Task: estimate the r2SCAN result for the (010) BaLaSiO3N surface in No. 19 (remark: perhaps lowered by a distortion).
Answer: surface formation energy 1.10 J m⁻²

Task: estimate the r2SCAN+rVV10 result for the (221) surface of K8Hg3CdTe4 in Pm-3m.
Answer: surface formation energy 0.32 J m⁻²

Task: estimate the r2SCAN result for the (112) surface of ThOs2P2 in P4/nmm.
Answer: surface formation energy 1.56 J m⁻²

Task: estimate the r2SCAN+D4 result for the (11-21) surface of AgTe in P-3m1 (remark: perhaps lowered by a distortion).
Answer: surface formation energy 0.16 J m⁻²